Simulation summary

Q: What does LAK give for SnZr$_{2}$CGe$_{2}$ (space group I-4m2)?
A: The volume per atom is 24.8 Å³ per atom.

Q: What does Stillinger-Weber (force field) give for CdZn4SSe4 (space group Imm2)?
A: The volume per atom is 23.1 Å³ per atom.